Computed values

hexagonal tantalum phosphide in #187; r2SCAN; density ρ 11.13 g/cm³; energy above the convex hull of competing phases -187 meV per atom; DOS at EF 0.14 per eV per atom [expt.: TaP (NbAs type, I41md): density = 10.9 g/cm³]
monoclinic copper germanate in #14; r2SCAN+U; density ρ 5.98 g/cm³; energy above the convex hull of competing phases 61 meV per atom [expt.: CuGeO3 (Pmma): density = 5.11 g/cm³]